Simulation summary

Within r²SCAN+rVV10 on rev-vdW-DF2 geometries, an ordered monolayer of the thiol C8H18S (R-SH → RS* + H*, R = octyl, H* on a surface anion) on pristine MgO(100) (Γ = 4.55 molecules nm⁻², 2/cell) (remark: this kind of calculation missed its lab check; such changes were mostly too negative; protons moved, so the layer isn't quite the equation's product) is found to have a change in work function on coating (the step in the vacuum level, with no band bending) of 0.74 eV.
Within HSE06 on r²SCAN geometries, an O atom (bonded to 3 Ga; to 2 Ga without the defect; 2.75 Å from the defect) at interstitial H (charge -1; as H on metal; nearest metals Ga at 1.5 Å, Ga at 2.6 Å, Ga at 3.4 Å, Ga at 3.4 Å and Ga at 3.5 Å) in amorphous Ga2O3 (remark: such values missed their lab check; a learned potential made the glass; usually not the lowest form at this charge) is found to have a quadrupole coupling C_Q of ¹⁷O of 4.72 MHz.
B at the coincidence interface of Ru(0001) with Ti(0001) (substituting on the most open Ru site, one solute atom per 1.01 nm², matched at 16:13 surface cells, rotated by 13.9°, Ti strained by 2.2% and 2.2%) was studied in DFT (r2SCAN) (remark: not checked against measurements; an idealized interface, with no sites tried inside the Ti), where its segregation energy from an interstitial site in bulk Ru (negative if bound) equals -0.88 eV.
Within CCSD(T)//ωB97X-D3(BJ), the abstraction GeCl$_{2}$(g) + GeH$_{3}$(g) → GeCl(g) + GeH$_{3}$Cl(g) is found to have a reaction enthalpy at 298 K of -5.7 kJ/mol.
The ligand transfer F* + TiCl4 → Cl* + TiFCl3, which hands Cl to a top Sn atom (originally bonded to 6 F; already with 2 Cl in place of as many F) on (001) SnF$_{4}$ (surface area of 1.65 nm² per cell) was studied in ωB97M-V//r²SCAN+rVV10 (remark: not checked against measurements), where its adsorption energy before reaction (negative if bound) equals -0.43 eV, its reaction energy (from the separated reactants to the separated products) equals 0.29 eV, its reaction energy (from the separated reactants to the adsorbed products, before desorption) equals -0.08 eV and its desorption energy of the gaseous product equals 0.37 eV.
Within r²SCAN+rVV10, EtOH adsorbed on α-cristobalite SiO2(101) with 4.9 OCH3 per nm² (coverage 0.61 per nm², intact) (remark: distant slab atoms move, so it may depend on the cell's size) is found to have a deformation energy of the surface of 0.07 eV, a deformation energy of the adsorbate of 0.01 eV, an interaction energy of the deformed adsorbate and surface of -0.62 eV and a nonlocal dispersion term of the adsorption energy of -0.24 eV.
Within LAK on r²SCAN geometries, a Ga atom (bonded to 5 O; 3.02 Å from the defect) at interstitial H (charge -1; as H on metal; nearest metals Ga at 1.7 Å, In at 1.9 Å, Ga at 2.8 Å, Ga at 3.0 Å and Ga at 3.0 Å) in amorphous oxide with a metal composition of In:Ga:Zn = 2:3:1 (remark: such values missed their lab check; a learned potential made the glass; usually not the lowest form at this charge) is found to have a quadrupole coupling C_Q of ⁷¹Ga of -16.6 MHz.
a Si vacancy near the interface of Si4O5N2 on Si(001) (3.4 Å into the Si from interface 1) was studied in TASK (remark: one site in one model; one charge is only metastable; the defect moves or rebonds away from this site; a nearby site is lower; a lower state of another sort isn't counted; the same calculation in HSE06 missed its lab check), where its transition level above valence band of Si (-2/-3) equals 1.29 eV.
Within HSE06 on r²SCAN+rVV10 geometries, cubic (B1) Al$_{0.75}$Sc$_{0.25}$N with 2.08% cation-site Be and 2.08% anion-site O substitution (zero stress, one Al$_{35}$Sc$_{12}$BeN$_{47}$O special quasirandom structure (SQS)) (remark: this method missed its lab check) is found to have a calculated band gap (counting any defect levels) of 3.1 eV.
a shorted metal-ferroelectric-metal structure of Pca2_1 Hf$_{0.5}$Zr$_{0.5}$O$_{2}$(001) with O-terminated IrO$_{2}$(100) as top and bottom electrodes (8 cation planes thick, ordered alloy, rutile IrO2 strained to fit the film, abrupt single-domain model, polarization counted from cubic fluorite, with 1/2 N added for each outermost cation at its top interface, polarized away from the top interface) was studied in TASK on r²SCAN+rVV10 geometries (remark: not checked against measurements; an electrode reconstructed), where its out-of-plane electric field in the film (negative if it opposes the polarization) equals -8.3 MV/cm.
Within PBEsol on HSE06 geometries, the B$_\text{C}$-B$_\text{C}$ complex in 3C-silicon carbide (space group F$\bar{4}$3m) (3C polytype, charge -1, spin 1/2, about C2v symmetry, nucleus: C with 4 Si at 1.88 to 1.91 Å, 3.11 Å from the atom with the most spin, mean of 2 alike) is found to have an isotropic ¹³C hyperfine coupling a of 16.0 MHz, an axial ¹³C hyperfine coupling b (A∥ = a + 2b) of 4.94 MHz and a net spin on the atom (in its Voronoi cell) of 0.048 electrons.
SiGe (F-43m) with N on 0.926% of the Ge sites (2.2×10²⁰ cm⁻³) (ordered alloy, periodic array of neutral dopants, at the undoped r2SCAN lattice, site symmetry 3m, no spin-orbit coupling) was studied in DFT (r2SCAN) (remark: not checked against measurements), where its calculated mean energy of the minority-spin impurity band in the gap (above the valence band edge) equals 0.70 eV, its calculated bottom of the minority-spin impurity band in the gap (above the valence band edge) equals 0.55 eV, its calculated top of the minority-spin impurity band in the gap (above the valence band edge) equals 0.74 eV, its filling of the minority-spin impurity band in the gap equals 0.0 %, its share on N of the minority-spin impurity band in the gap equals 9 % and its share on N's neighbors of the minority-spin impurity band in the gap equals 29 %.